Simulation summary

Ta2N [P-31m], dissolved Be, rich limits set by the pure elements or spontaneous vacancies, ignoring other compounds
functional: PBEsol on r2SCAN geometries
remark: the same calculation in r2SCAN missed its lab check
equilibrium activation energy for diffusion by the Ta vacancy mechanism, relative to its most stable site (Ta-rich limit): 7.05 eV
Q (V_Ta mechanism, equilibrium, N-rich, from the most stable site): 4.11 eV

TaC [Fm-3m], dissolved Os, rich limits set by the pure elements or spontaneous vacancies, ignoring other compounds
functional: PBEsol on r2SCAN geometries
remark: the same calculation in r2SCAN missed its lab check
equilibrium activation energy for diffusion by the Ta vacancy mechanism, relative to its most stable site (Ta-rich limit): 7.90 eV
Q (V_C mechanism, equilibrium, Ta-rich, from the most stable site): 5.95 eV
Q (V_Ta mechanism, equilibrium, C-rich, from the most stable site): 7.47 eV
equilibrium activation energy for diffusion by the C vacancy mechanism, relative to its most stable site (C-rich limit): 7.24 eV

TaN [P-62m], Al solute, rich limits set by the pure elements or spontaneous vacancies, ignoring other compounds
functional: RPBE on r2SCAN geometries
remark: the same calculation in r2SCAN missed its lab check; may not be converged with the cell's size; this route is in doubt
equilibrium activation energy for diffusion by the Ta vacancy mechanism, relative to its most stable site (Ta-rich limit): 5.94 eV
Q (V_Ta mechanism, equilibrium, N-rich, from the most stable site): 3.97 eV